| compound | symmetry | method | remark | highest Γ-point phonon frequency [1/cm] |
|---|---|---|---|---|
| Ni5SrP2 | #71 | PET-OMat-S (machine-learned potential) | without LO-TO splitting | 394 |